## V₅Ir(100) (space group #65), thickness t = 8.5 Å
r²SCAN+SOC results
WF: 4.88 eV

## enargite-type Cu₃PSe₄, substitutional Pd impurity at the Cu site (site 1 of 2), sublattice concentration 1/12
HSE06 results
remark: doubtful: it includes the strain energy of another functional's geometry
energy of substitution: 1.00 eV

## BeZnTe₂ (space group #156)
HSE06 results
theoretical largest eigenvalue gap in the neighborhood of the Fermi level: 2.561 eV
theoretical HOMO-LUMO gap: 2.561 eV

## ordered Hf₀.₅Ti₀.₅Se₁.₅Te₀.₅ (space group #6), isolated sheet, 2 monolayers
LDA results
remark: doubtful
WF: 5.30 eV

## ordered Mg₀.₇₅Zn₀.₂₅O(100) (space group #44), thickness t = 7.0 Å
mBEEF results
remark: doubtful: it includes the strain energy of another functional's geometry
surface formation energy: 1.23 J/m^2

## Cd2SiGePAs3 (space group P1)
PBEsol results
E_f: -0.09 eV atom⁻¹

## PbSi2Ge2O9 (space group Ama2)
MACE-MPA-0 (machine-learned potential) results
remark: doubtful: the cell and its end members may not have kept one structure
enthalpy of mixing ΔH_mix from the P6̄c2 end members PbSi₄O₉ and PbGe₄O₉: 25.99 meV atom⁻¹

## NiAu, (001) film, about 14 Å thick, with Pd for the outermost Au
HSE06 results
theoretical band gap: 0.00 eV

## Ti3CoS6 (space group R-3), neutral Co-on-S antisite, 30-atom cell
r²SCAN+rVV10 results
remark: doubtful: the cells may be in different spin or electronic states, so their differences needn't come from the stated change
electronic DOS in a window of about ±0.4 eV centered on the Fermi energy: 0.441 states/eV per atom

## SrCa₅S₆(010) (space group #12), thickness t = 6.0 Å
vdW-DF3-opt1 results
remark: doubtful: it includes the strain energy of another functional's geometry
surface formation energy: 1.21 J/m^2

## PdNiAu₆(100) (space group #139), thickness t = 8.1 Å
HSE06 results
WF: 5.14 eV

## Fr2ScAgCl6 (space group Fm-3m)
PBEsol results
E_f: -1.81 eV atom⁻¹

## Mn2CoSn (space group F-43m), (110) surface, 6.3 Å film
PBEsol results
WF: 4.49 eV

## Y₃AlN (space group #221), substitutional Co impurity at the Al site, sublattice concentration 1/7
r²SCAN results
a-axis lattice constant: 4.770 Å
mean distance between the dopant and its 12 nearest neighbours: 3.341 Å
ΔV_atom/V_atom: 0.080 %

## Ta₂W₃C₅ (space group #187), neutral C interstitial, 40 atoms per supercell
HSE06 results
electronic DOS in a window of about ±0.4 eV centered on the Fermi energy: 0.263 states/eV per atom

## InAl₅N₅As (space group #156), neutral Al vacancy (site 4 of 5), 36-atom cell, μi = μi(pure element)
PET-OMat-S (machine-learned potential) results
E_form: 3.80 eV